La₆As₂PF₆ in P-31m by r2SCAN => compression modulus 83 GPa
PbO in Aem2 by G0W0 with spin-orbit coupling => computed E_gap 2.9 eV [experimental value: PbO (phase not stated): band gap = 1.9 eV (298 K)]
Ag2Cd2P3S9 in C2 by HSE06 => atomic volume 24 Å³ per atom
Sc₃B₅Bi in P-3m1, (0001) facet by r2SCAN => WF 4.3 eV
TiRu₄Si₅ in P4/mmm, (112) facet by r2SCAN => surface energy σ 1.8 J/m^2
Lu₃O in P-3m1 by r2SCAN => compression modulus 66 GPa
HgTiTeO₆ in Pna2₁, (100) facet by r2SCAN (remark: with the NH3 split) => energy of adsorption of NH₃ at a metal or metalloid ion site -1.42 eV, relative energy of adsorption ΔEad(H₂O) − ΔEad(NH₃) at a surface metal or metalloid ion 0.57 eV
LiTa₂S₆ in P-31m by r2SCAN+D4 => net spin moment 0.0 μB per atom
TiSnO₃ in R3m by r2SCAN => heat of formation -2.4 eV per atom
ThP₂O₇ in P-1, (011) facet by r2SCAN => surface energy σ 0.7 J/m^2
Mg₂RhHfTaO₈ in C2 by HSE06 => atomic volume 12 Å³ per atom
Sr₈Ti₇SiO₂₄ in P4/m by r2SCAN => ρ_calc 5.16 g/cm³, cohesive energy per atom 6.40 eV per atom
Tb6Pt4Sn3 in I4/mcm by r2SCAN => energy relative to competing phases 61 meV atom⁻¹
Cs₂Li₂CuGaSe₄ in C222 by r2SCAN => compression modulus 25 GPa
NaCu₄Cd₂Ga₅ in P4/mbm, (100) facet, slab: large by the study of adsorption in BEEF-vdW (on RPBE's structures) => σ_BEEF-vdW(ΔE_ads(H)) 0.07 eV
sodalite-type SiO₂ by r2SCAN => high-frequency dielectric constant ε∞ (r2SCAN) 1.83 [experimental value: SiO2 (amorphous): electronic permittivity = 2.15 (high-frequency dielectric constant)]
CuGa₁₅As₁₅At in Cm, (010) facet by r2SCAN => surface energy σ 0.6 J/m^2
eta-Ti₄Cu₂O, (111) facet by r2SCAN => surface energy σ 2.1 J/m^2
P₄O₆ in P2₁/m by G₀W₀@r2SCAN => computed direct QP gap (G₀W₀+SOC) 6.40 eV, computed energy difference between the lowest direct and fundamental quasiparticle gaps (G₀W₀ including spin–orbit coupling) 0.11 eV
Ca5La2Ti8O24 in Pm by PBE0 => atomic volume 12 Å³ per atom
Li₄CaO in I4/mmm, (114) facet by r2SCAN (remark: perhaps lowered by a distortion) => surface energy σ 0.6 J/m^2
ThSiC₂ in P2₁2₁2₁ by HSE06 => computed E_gap 1.2 eV
Ba₂Ag₄Se₅ in C2/m by r2SCAN+rVV10 => ρ_calc 6.56 g/cm³, energy relative to competing phases -12 meV atom⁻¹, cohesive energy per atom 3.76 eV per atom
CaPbSiO₅ in C2/c, (100) facet by r2SCAN => surface energy σ 0.7 J/m^2
AgMgSiTe₃ in P-31m by r2SCAN+rVV10 => net spin moment 0.0 μB per atom
Ti₇N₈ in Fmm2, (101) facet by r2SCAN => surface energy σ 1.3 J/m^2
BaGe in Cmcm by r2SCAN+rVV10 => heat of formation -0.7 eV per atom
CsAlTaSi₂N₅ in P3 by r2SCAN+rVV10 => ρ_calc 4.10 g/cm³, energy relative to competing phases 111 meV atom⁻¹, cohesive energy per atom 5.85 eV per atom, DOS(EF) 0.27 per eV per atom
NbCrSi in P-62m by r2SCAN => ρ_calc 6.52 g/cm³, energy relative to competing phases 29 meV atom⁻¹, cohesive energy per atom 5.33 eV per atom, DOS(EF) 0.48 per eV per atom [experimental value: density = 6.6 g/cm³ (Fe2P type, direct density measurement)]
NaZn₃GaS₅ in P2₁3 by r2SCAN+rVV10 => compression modulus 58 GPa
CoPt₃As₈ in R-3, H interstitial by r2SCAN (remark: in a cell of 12 atoms) => binding energy (BE) of one additional H atom -0.27 eV, change in cell volume induced by one extra hydrogen atom 2.7 Å³
Zr₂Pt₂InSb in P-4m2 by r2SCAN => ρ_calc 10.34 g/cm³, cohesive energy per atom 5.72 eV per atom